Calculated properties

According to DD-r2SCANH with spin-orbit coupling, magnesium indium sulfide (MgIn2S4) (No. 62) has a calculated band gap Eg of 3.30 eV. At the DFT-r2SCAN level, tantalum tungsten palladium antimonide (Ta3W2PdSb) (No. 139) shows a net magnetic moment μ of 0.00 μB per atom. According to G0W0 from r2SCAN, niobium molybdenum oxide (Nb2Mo3O14) (No. 44) has a bandgap calculated with G0W0 of 2.73 eV. At the DFT (LDA) level, hafnium titanium oxide (HfTi2O6) (No. 70) (compare: mixture) shows a V_LDA of 11.87 Å3/atom and an E_f (LDA) of -3.508 eV per atom. At the DFT-r2SCAN level, ThV2Si2N (P4/mmm) shows an average volume per atom of 14.9 Å3/atom. At the DFT-r2SCAN level, SrMgSbI (No. 156) shows an average volume per atom of 36.9 Å3/atom. At the DFT-r2SCAN level, Ta2W2As (I4/mmm) shows an enthalpy of formation of -0.01 eV per atom. At the DFT-r2SCAN level, La6Ti4TcSb6SiO36 (P3) shows a bulk modulus B0 of 146 GPa. At the DFT-HSE06 level, magnesium titanium oxide (Mg22Ti6O27) (No. 10) shows a calculated Eg^dir of 1.34 eV. According to DFT-r2SCAN, Hf4N5 (R-3m) has an enthalpy of formation of -1.80 eV per atom. At the DD-r2SCANH with spin-orbit coupling level, ordered Ga0.2Al0.8N (No. 82) shows a calculated band gap Eg of 5.52 eV. According to r2SCAN+rVV10, MgAlAsTe (No. 29) has a shear elastic modulus of 23 GPa and an elastic modulus of 62 GPa. At the two-component LDA level, lanthanum cobalt oxide (LaCoO3) (No. 167) shows a bulk positron lifetime of 115 ps. According to r2SCAN+rVV10, Ta49As6Se17 (No. 6) has an elongation of the equilibrium crystal habit of 1, a flatness of the Wulff polyhedron of 4.71, an area fraction of the dominant facet family in the Wulff shape of 71 %, a weighted surface energy γ̄ (Wulff shape) of 0.80 J m-2, a formation energy of a 5 nm nanoparticle of -0.298 eV per atom and a Wulff shape sphericity Ψ of 0.61. According to r2SCAN+rVV10, KLa3Eu2 (P-3m1) has an enthalpy of formation of 0.06 eV per atom. According to DFT-r2SCAN, TiRh2Cu intermetallic (No. 131) has a net magnetic moment μ of 0.00 μB per atom. At the DFT-r2SCAN level, Sc2Mo3O12 (R-3c) shows a density of 2.91 g cm⁻³, a decomposition energy (negative if stable) of -65 meV per atom and a cohesive energy of the solid of 6.12 eV per atom. According to DFT-r2SCAN, a (02-21)-oriented surface of TiWFe4Al2 intermetallic (No. 160) has a surface energy σ of 2.33 J m-2. According to r2SCAN+U, Mn3In3TiSbO12 (No. 146) (elements: metals) has a ΔE for the lowest-energy site swap of two unlike atoms of 0.11 eV. According to DFT-PBEsol, a (110)-oriented surface of CoRhGa2 intermetallic (No. 225) has a surface energy σ of 1.46 J m-2. According to r2SCAN+rVV10, the HfVO4F(001) surface (No. 85) has a surface energy σ of 0.51 J m-2. At the DFT-r2SCAN level, titanium niobium aluminum antimonide (Ti13Nb2Al3Sb9) (No. 193) shows a net magnetic moment μ of 0.00 μB per atom. At the the study of doping limits (r2SCAN, against HSE06's band edges) level, NaBiSiO5 (No. 15) shows an n-type doping limit below the conduction band minimum of -0.33 eV. At the r2SCAN+rVV10 level, cesium vanadium oxide (CsV3O8) (No. 11) shows a net magnetic moment μ of 0.00 μB per atom.